| crystal | case | functional | remark | result |
|---|---|---|---|---|
| unsupported 6-cation-layer ZrO2 (010) slab cleaved from the antipolar Pbca phase | indexing cell 10.1 × 5.3 × 5.1 Å, biaxial strain: -3%, adsorbates: none | one-shot HSE06 on r²SCAN+rVV10 orbitals and geometries | not checked against measurements; the k-mesh can miss a band edge | mean ionization potential (IP) of the top and bottom surfaces 8.62 eV; mean electron affinity of the two faces 3.28 eV; calculated band gap (counting any surface states) 5.34 eV |
| substrate-free Hf0.5Zr0.5O2 film with a thickness of 5 cation layers, cut parallel to the (111) plane of the polar Pca21 crystal | c as the polar axis, Hf layers alternating with Zr layers, each surface carrying 1 adsorbed H2O per 45 Å² | r²SCAN+rVV10 | not checked against measurements; sensitive to the arrangement of H; the k-mesh can miss a band edge | ionization energy at the positive polar face 5.54 eV; ionization potential (IP) of the negative polar face 7.27 eV; electron affinity (EA) on the face with positive polarisation charge 2.27 eV; electron affinity of the negative polar surface 4.00 eV; calculated band gap (counting any surface states) 3.27 eV |
| substrate-free HfO2 film with a thickness of 6 cation layers, cut parallel to the (001) plane of the polar Pca21 crystal | pristine surfaces, polar along [001], lateral lattice parameters relaxed, initial cell areas, faces identified by the initial polarization | r²SCAN+rVV10 | not checked against measurements; the film left that phase as it relaxed, and what it became depends on the search; the k-mesh can miss a band edge | ionization energy at the positive polar face 7.91 eV; ionization potential (IP) of the negative polar face 7.91 eV; electron affinity (EA) on the face with positive polarisation charge 3.30 eV; electron affinity of the negative polar surface 3.30 eV; calculated band gap (counting any surface states) 4.60 eV |